DFT results

Compound, Space group, System, Functional, Remark, Result
Hf3TiGe7TcF32, P1, -, r2SCAN+rVV10, the magnetic order is undecided, maximum on-site magnetic moment 2.28 Bohr magnetons; saturation magnetisation μ_0M_s 0.09 T; energetic preference for ferromagnetism over the lowest-lying alternative ordering 0.0 meV per magnetic atom
Ba5In3HfTa3O18, P2/m, -, DFT-r2SCAN, -, magnetic moment 0.00 μB per atom
Bi25VO40, C2, interstitial H, "derived from HSE06, and from the study of a defect (r2SCAN, against HSE06's band edges)", -, energy of formation of singly positively charged hydrogen with the Fermi energy at the hydrogen donor level 0.90 eV
CuAlCl4, P-42c, -, "derived from HSE06, and from the study of self-trapping (r2SCAN, with the carrier's self-interaction removed), with any spin-orbit correction", -, calculated band gap (including any spin-orbit correction) minus the self-trapped hole level depth 3.74 eV
MnF2, Pbcn, -, r2SCAN+U, -, magnetic moment 0.00 μB per atom
ordered Hf1.5ZrTi0.5C2N, Pmma, -, DFT-PBEsol, -, volume per atom 11.8 Å3/atom
TlCl2, I41/a, -, r2SCAN+rVV10, -, magnetic moment 0.00 μB per atom
Cs3C14(001), C2/m, -, DFT-r2SCAN, -, surface energy per unit area 0.02 J m⁻²
Nb5NiGe3, P63/mcm, -, DFT-r2SCAN, -, volume per atom 16.0 Å3/atom
SrCa2Al2N4, Cc, -, DD-r2SCANH with spin-orbit coupling, -, lowest direct band-to-band transition energy minus band gap in DD-r2SCANH 0.00 eV
Ni9Cu3Ge4P2(11-22), P-62m, treated as non-magnetic, DFT-r2SCAN, -, surface energy per unit area 1.05 J m⁻²
CuAlO2, I-4m2, -, DFT-r2SCAN, -, magnetic moment 0.00 μB per atom